Computed values

An ordered monolayer of the sulfonic acid C12H26O3S (R-SO3H → RSO3* + ½ H2, R = dodecyl) on adsorbate-free Cu(100) surface (coverage 5.26 molecules nm⁻², 2 per surface cell) was studied in rev-vdW-DF2 (remark: this kind of calculation missed its lab check; such changes were mostly too negative), where its work function change upon coating equals -1.50 eV.